r²SCAN run on Ge4SiO4Se6 (I-4, No. 82) finished: compression modulus = 12 GPa
r²SCAN run on Rh8Ni3 (C2/m, No. 12), (201) facet finished: specific surface energy = 2.6 J/m²
Meep, on r2SCAN+rVV10 with the gap of G0W0 from r2SCAN run on Rb2NaIn3Te6 (Ibam), gap: G0W0, wavelength: 248, period: 100, width: 30, height: 150 finished: WGP ER (λ = 248 nm) = 36.3 dB, 248 nm transmittance as a wire-grid polarizer = 43 %
r²SCAN run on MoFeLaSrO6 (P21, No. 4) finished: atomic volume = 12 Å³ per atom
r2SCAN+U run on V2CaO4 (P-1, No. 2) finished: theoretical density = 4.04 g/cm³, energy above the convex hull of competing phases = 48 meV atom⁻¹
r²SCAN run on Bi2SeS2 (R-3m) finished: rigidity modulus = 14 GPa, elastic modulus (E) = 36 GPa
Boltzmann equation in r2SCAN+U, with K's mass set to 12 run on CuKO2 (Cmcm, No. 63), temperature: 300, mass of: K, mass: 12.0 finished: r2SCAN+U Boltzmann-transport lattice thermal conductivity κ_lat at 300 K, averaged over x, y and z, with the mass of one element artificially changed = 7.94 W/m·K, lattice thermal conductivity along the most conductive direction at 300 K from the Boltzmann transport equation (r2SCAN+U, atomic mass of one element changed) = 17.38 W/m·K, lattice thermal conductivity along the least conductive direction at 300 K (BTE, r2SCAN+U, atomic mass of one element modified) = 2.38 W/m·K, lattice thermal conductivity anisotropy ratio κ_max/κ_min at 300 K (BTE, r2SCAN+U, one element's mass changed) = 7.30, r2SCAN+U BTE mean phonon thermal conductivity κph at 300 K with no isotope disorder and the mass of one element substituted = 8.00 W/m·K, r2SCAN+U BTE mode-averaged phonon linewidth normalized by frequency at 300 K with mass substitution on one element = 2.83 %
Boltzmann equation in r2SCAN+U, with Li's mass set to 28 run on AlCo4LiO8 (F-43m, No. 216), temperature: 300, grain: 20, mass of: Li, mass: 28.0 finished: r2SCAN+U Boltzmann-transport lattice thermal conductivity κ_lat at 300 K, averaged over x, y and z, with the mass of one element artificially changed = 66.34 W/m·K, lattice thermal conductivity along the most conductive direction at 300 K from the Boltzmann transport equation (r2SCAN+U, atomic mass of one element changed) = 66.34 W/m·K, lattice thermal conductivity along the least conductive direction at 300 K (BTE, r2SCAN+U, atomic mass of one element modified) = 66.34 W/m·K, lattice thermal conductivity anisotropy ratio κ_max/κ_min at 300 K (BTE, r2SCAN+U, one element's mass changed) = 1.00, r2SCAN+U BTE mean phonon thermal conductivity κph at 300 K with no isotope disorder and the mass of one element substituted = 67.78 W/m·K, r2SCAN+U BTE mode-averaged phonon linewidth normalized by frequency at 300 K with mass substitution on one element = 0.30 %
r2SCAN with spin-orbit coupling, by independent particles and with the shift to HSE06's gap run on Ca2Bi2O7 (Imma), gap: HSE06, wavelength: 430, thickness: 400 finished: variation of the optical absorption onset with polarisation (SOC included) = 0.23 eV, α_SOC(430 nm) = 5.54 per μm, solar cell efficiency limit η_max at 400 nm absorber thickness including spin-orbit interaction = 15.8 %, independent-particle electronic dielectric constant ε∞ with SOC = 4.57
Boltzmann equation in PET-MAD, on a structure that the potential relaxed and DFT didn't run on Cd2TlCsAs2Se6 (Pmn21, No. 31), temperature: 300 finished: average κL at 300 K (MLIP, BTE) = 0.42 W/m·K, maximum directional lattice thermal conductivity κ_lat at T = 300 K (BTE with MLIP force constants) = 0.48 W/m·K, min. principal κL (300 K, BTE, MLIP) = 0.36 W/m·K, κL,max/κL,min at 300 K (MLIP, BTE) = 1.33, mean phonon thermal conductivity κph at 300 K for isotopically pure material (Boltzmann transport, machine-learned force field) = 0.42 W/m·K, average phonon broadening relative to mode frequency at 300 K from the BTE with a machine-learning force field = 4.19 %
perturbation theory (r2SCAN) run on In4Se5 (C2, No. 5), temperature: 600, bands: hse06, carriers: electrons, doping: 19 finished: high-frequency dielectric constant used as input to AMSET = 7.9
r2SCAN+rVV10 run on TlBiTe2 (R-3m) finished: rigidity modulus = 20.5 GPa, elastic modulus (E) = 51.4 GPa
r²SCAN run on Bi4Ge3Se6S6 (R3c) finished: theoretical density = 5.81 g/cm³, energy above the convex hull of competing phases = 65 meV atom⁻¹, atomization energy per atom = 3.18 eV atom⁻¹
r2SCAN+U run on WNbKO6 (F-43m, No. 216) finished: theoretical density = 5.76 g/cm³, energy above the convex hull of competing phases = 58 meV atom⁻¹
an independent-particle absorption spectrum (r2SCAN, shifted to HSE06's gap) run on GaSbHBr (P3m1, No. 156) finished: calculated energy of the absorption threshold above the fundamental gap = 0.00 eV, double refraction for 589 nm light = 0.594, 589 nm refractive index = 2.66
r²SCAN run on ZnCdCu4O8 (I-4, No. 82) finished: heat of formation = -0.9 eV atom⁻¹